Computed values

Task: estimate the DFT-LDA result for a (001)-oriented surface of rock-salt AgCl (film thickness 16.6 Å) (remark: doubtful: it includes the strain energy of another functional's geometry).
Answer: γ_surf 0.4 J/m2

Q: What does DFT (PBEsol) give for a (010)-oriented surface of C3NbTa2 (Immm, no. 71) (film thickness 8.9 Å)?
A: The mean nearest-neighbor separation is 2.125 angstrom, the film thickness t from the outermost nuclear positions is 6.765 angstrom and the shortest interatomic distance is 2.035 angstrom.

Task: estimate the DFT (PBE) result for a neutral zinc vacancy defect (3-fold site) in a sheet of IPZn2 (36 atoms/cell) (remark: doubtful).
Answer: work function Φ 4.1 eV

Task: estimate the DFT (r2SCAN) result for Ba2HfS6Zr (P21/c, no. 14).
Answer: mean atomic volume 25 Å^3/atom